DFT results

r2SCAN+SOC gives HfTaW<sub>2</sub>Si<sub>2</sub> (Fmm2, no. 42) a ΔE<sub>f</sub> of -0.38 eV atom⁻¹.

DFT-HSE06 predicts that MgTiAuAg (F-43m) (remark: doubtful: it includes the strain energy of another functional's geometry) has a ΔE<sub>f</sub> of -0.24 eV atom⁻¹.

DFT-r2SCAN predicts that Ni2Ru3 (R-3m) has a ΔE<sub>f</sub> of 0.19 eV atom⁻¹.

RPA@r2SCAN predicts that NbMoCN (R3m) has a ΔE<sub>f</sub> of -0.46 eV atom⁻¹.

DFT-PBEsol gives cesium nitrite (CsNO<sub>2</sub>) (Cm, no. 8) a ΔE<sub>f</sub> of -1.03 eV atom⁻¹. As measured, CsNO2 (Pm-3m) has a formation enthalpy of -369.45 kJ/mol (298.15 K).

PET-OMat-S (machine-learned potential) gives TaNi<sub>2</sub>Al<sub>3</sub> (P4/mmm, no. 123) a ΔE<sub>f</sub> of -0.53 eV atom⁻¹.

MACE-MPA-0 (machine-learned potential) gives CuSeO3 (P21/m) a ΔE<sub>f</sub> of -0.63 eV atom⁻¹. In the lab, CuSeO3 (orthorhombic, Pbca) shows a formation enthalpy of -431.5 kJ/mol (298 K).

DFT (LDA) gives Hg6SeSTe4 (C2, #5) (remark: doubtful: it includes the strain energy of another functional's geometry) a ΔE<sub>f</sub> of -0.05 eV atom⁻¹.

DFT-r2SCAN gives La<sub>2</sub>Cu<sub>2</sub>GeAl (P-6m2, no. 187) a ΔE<sub>f</sub> of -0.52 eV atom⁻¹.

SOGGA gives Y<sub>4</sub>AgAl<sub>3</sub> (Pmmm, no. 47) a ΔE<sub>f</sub> of -0.39 eV atom⁻¹.

SevenNet-0+D3(BJ) (machine-learned potential) gives TaNb<sub>2</sub>Te<sub>6</sub>H<sub>3</sub> (Cm, no. 8) a ΔE<sub>f</sub> of -0.38 eV atom⁻¹.

DFT-PBEsol gives CdZn5Te6 (P3m1) a ΔE<sub>f</sub> of -0.38 eV atom⁻¹.

r2SCAN-L predicts that ordered Mg<sub>0.5</sub>Zn<sub>0.5</sub>O (P-4m2, no. 115) has a ΔE<sub>f</sub> of -2.19 eV atom⁻¹.

BLYP gives AgInGa4S4Se4 (P-42m) a ΔE<sub>f</sub> of -0.61 eV atom⁻¹.

DFT-r2SCAN predicts that PdMg<sub>5</sub> (P-62m, no. 189) has a ΔE<sub>f</sub> of -0.23 eV atom⁻¹.

DFT-HSE06 predicts that Ba<sub>4</sub>La<sub>2</sub>AlInO<sub>2</sub> (I4/mmm, no. 139) has a ΔE<sub>f</sub> of -1.19 eV atom⁻¹.

DFT-r2SCAN predicts that CuAuGa<sub>2</sub>S<sub>4</sub> (I-4, no. 82) has a ΔE<sub>f</sub> of -0.59 eV atom⁻¹.

DFT-HSE06 gives MgAgCu<sub>2</sub> (P4/mmm, no. 123) (remark: doubtful: it includes the strain energy of another functional's geometry) a ΔE<sub>f</sub> of -0.06 eV atom⁻¹.

r2SCAN+D3(BJ)-ATM gives palmierite-type Ba<sub>3</sub>Nb<sub>2</sub>O<sub>8</sub> a ΔE<sub>f</sub> of -3.18 eV atom⁻¹.

SevenNet-0 (machine-learned potential) predicts that Ag<sub>2</sub>SiS<sub>3</sub> (P2<sub>1</sub>/c, no. 14) has a ΔE<sub>f</sub> of -0.38 eV atom⁻¹.

DFT-PBEsol predicts that Mo<sub>2</sub>Pb<sub>3</sub>Sb (Fmm2, no. 42) has a ΔE<sub>f</sub> of 0.27 eV atom⁻¹.

PET-OMAD-S (machine-learned potential) gives TiOsIrAl (F-43m, no. 216) a ΔE<sub>f</sub> of -0.83 eV atom⁻¹.

DFT-PBEsol gives Pb4Se3Te (Imm2) a ΔE<sub>f</sub> of -0.36 eV atom⁻¹.

GAM predicts that CaInO<sub>6</sub>I (P312, no. 149) has a ΔE<sub>f</sub> of -1.21 eV atom⁻¹.